{"formula": "EtCOOH adsorbed on Mo(110), with half a layer of O in threefold hollows (2×1)", "case": "coverage 0.89 per nm², intact", "xc": "vdW-DF2", "shortest O(adsorbate)-Mo(surface) bond length [Å]": 2.28}